Calculated properties

[r²SCAN0] monoclinic Na₆Tb₈O₁₈ (P2₁/c) (remark: 4f levels left out): calculated Eg (direct) = 6.08 eV
[r²SCANh] Li3Ta3OS2F12 (P4/n): calculated Eg (direct) = 4.54 eV, calculated fundamental gap including spin–orbit effects = 4.39 eV, mass density = 4.37 g/cm3, E_compound − E_competing phases = 44 meV atom⁻¹
[HSE06] orthorhombic lead selenide PbSe₄ (P2₁2₁2₁): calculated Eg (direct) = 1.49 eV, calculated fundamental gap including spin–orbit effects = 1.20 eV
[r²SCAN+rVV10] CdSn2O5 (C2/c): calculated Eg (direct) = 1.58 eV